DFT results

PBEsol on r2SCAN+rVV10 geometries run on rutile TiO2 with 2 Al for Ti and 1 O vacancy in 8 formula units, lowest arrangement found, (001) film at 0% biaxial strain, space group Cm, the ideal rutile cell's axes a ≤ b (remark: this method missed its lab check) finished: aa component of the electronic dielectric tensor = 5.57, ion-clamped dielectric constant along b = 5.57, optical dielectric constant along the c axis = 6.51